formula, case, theory, remark, "Ea for desorption of the gaseous product (Arrhenius, 250 °C) [eV]", log10 of the frequency factor for desorption of the gaseous product in s⁻¹ at 250 °C, "lg(k_des/s⁻¹) for gaseous product desorption, T = 250 °C"
"amorphous SiO2 with a methylated surface, used as a model of SiOCH, having 2.8 Si-CH3 and 1.4 OH per square nanometer", "reaction O-H* + RuCp2 → O-Ru(C5H5)* + CpH (RuCp2 = bis(cyclopentadienyl)ruthenium), 1.45 nm² slab cell, gas phase at 10 Pa", transition-state theory on r²SCAN+rVV10, not checked against measurements; one patch of a glass that a learned potential made; the slab may have a lower form, 1.51, 18.6, 4.1
a-Si3N4 with 4.3 NH2/nm² and 4.3 NH/nm², "reaction N-H* + Ru(EtCp)(dmpd) → N-Ru(EtCp)* + Hdmpd (Ru(EtCp)(dmpd) = (2,4-dimethylpentadienyl)(ethylcyclopentadienyl)ruthenium) at a full inhibitor layer of acetic acid (bound by AcOH + NH2* → C2H3O2* + NH3; 4.3 per nm²), 1.16 nm² slab cell, gas phase at 10 Pa", transition-state theory on r²SCAN+rVV10, not checked against measurements; its edge-sharing tetrahedra may be unusually reactive; one patch of a glass that a learned potential made; the slab has a lower form; with estimated vibrations, 1.00, 20.1, 10.4